reaction Ru(CH3)(Cp)* → Ru(CH3)* + (Cp)* on Ru(0001)
functional: RPBE//rev-vdW-DF2
remark: this method puts whole depositions too far uphill
reaction energy (each species adsorbed separately): -0.60 eV

reaction MoH2Cp2* + H* → MoHCp2* + H2* on Mo(110)
functional: rev-vdW-DF2
remark: this method puts whole depositions too far uphill
reaction energy (each species adsorbed separately): -0.83 eV